Simulation summary

trigonal SnGeSi4 in P3m1
functional: PBEsol
electronic DOS in a window of about ±0.4 eV centered on the Fermi energy: 0.103 states/eV per atom

HfZr2N3 in P-6m2, on the lattice of HfNb2N3
functional: HSE12s
electronic DOS in a window of about ±0.4 eV centered on the Fermi energy: 0.249 states/eV per atom